Calculated properties

compound & theory & remark & E$_{act}$ vs. separately adsorbed reactants [eV] \\
\hline
reaction Ni(CH$_2$CHCH$_2$)$_2$* + H* → Ni(CH$_2$CHCH$_2$)* + CH$_3$CHCH$_2$* on the Ni/Si-terminated NiSi(111) surface & optB88-vdW//rev-vdW-DF2 & the same calculation in rev-vdW-DF2 missed its lab check; a much lower path may exist & 1.55 \\